Simulation summary

scalar-relativistic r2SCAN predicts that the Tc–La pair (neutral atoms, isolated) (lowest electronic state found, spin-unrestricted) has an expectation value of S² (1.4 Å apart) of 0.00, an expectation value of S² (1.5 Å apart) of 0.00, an expectation value of S² (1.6 Å apart) of 0.00, an expectation value of S² (1.8 Å apart) of 0.00 and an expectation value of S² (2 Å apart) of 2.02.
scalar-relativistic r2SCAN predicts that the P–Cl pair (neutral atoms, isolated) (lowest electronic state found, spin-unrestricted) has an expectation value of S² (1.6 Å apart) of 2.01 and an expectation value of S² (1.8 Å apart) of 2.01.
scalar-relativistic r2SCAN gives the Ar–Bi pair (neutral atoms, isolated) (lowest electronic state found, spin-unrestricted) an expectation value of S² (0.7 Å apart) of 3.76, an expectation value of S² (0.8 Å apart) of 3.76, an expectation value of S² (0.9 Å apart) of 0.76, an expectation value of S² (1 Å apart) of 0.76, an expectation value of S² (1.1 Å apart) of 0.76 and an expectation value of S² (1.2 Å apart) of 0.76.
scalar-relativistic r2SCAN predicts that the Li–Pd pair (neutral atoms, isolated) (lowest electronic state found, spin-unrestricted) has an expectation value of S² (1.4 Å apart) of 0.76, an expectation value of S² (1.5 Å apart) of 0.76, an expectation value of S² (1.6 Å apart) of 0.77 and an expectation value of S² (1.8 Å apart) of 0.77.
scalar-relativistic r2SCAN predicts that the He–Fe pair (neutral atoms, isolated) (lowest electronic state found, spin-unrestricted) has an expectation value of S² (1.2 Å apart) of 2.51, an expectation value of S² (1.3 Å apart) of 6.02, an expectation value of S² (1.4 Å apart) of 6.02, an expectation value of S² (1.5 Å apart) of 6.02, an expectation value of S² (1.6 Å apart) of 6.02 and an expectation value of S² (1.8 Å apart) of 6.02.
scalar-relativistic r2SCAN predicts that the Sc–Br pair (neutral atoms, isolated) (lowest electronic state found, spin-unrestricted) has an expectation value of S² (2 Å apart) of 2.00 and an expectation value of S² (2.2 Å apart) of 2.00.
scalar-relativistic r2SCAN predicts that an isolated pair of neutral Mg and Ar atoms (lowest electronic state found, spin-unrestricted) has an expectation value of S² (0.125 Å apart) of 0.00, an expectation value of S² (0.15 Å apart) of 0.00, an expectation value of S² (0.2 Å apart) of 0.00, an expectation value of S² (0.25 Å apart) of 0.00, an expectation value of S² (0.3 Å apart) of 2.00 and an expectation value of S² (0.35 Å apart) of 2.00.
scalar-relativistic r2SCAN gives an isolated pair of neutral Ba and Hg atoms (lowest electronic state found, spin-unrestricted) an expectation value of S² (1.5 Å apart) of 2.01, an expectation value of S² (1.6 Å apart) of 2.01, an expectation value of S² (1.8 Å apart) of 2.01, an expectation value of S² (2 Å apart) of 2.01, an expectation value of S² (2.2 Å apart) of 2.01 and an expectation value of S² (2.4 Å apart) of 2.01.